Computed values

Formula; Case; Theory; Remark; ΔE vs. AbBcBbA BaAcAaB stacking [meV per unit cell]; Interlayer distance between facing atomic planes [angstrom]; Electrostatic potential difference (vacuum above minus vacuum below) [mV]
a bilayer of MoSiGeN4 (N-Ge-N-Mo-N-Si-N from the bottom) on WSi2N4 in AbBcBbA AcCbCcA stacking; sites lettered from the bottom, anions in capitals, strained to a common lattice; LDA; not checked against measurements; 63.12; 3.553; 550.1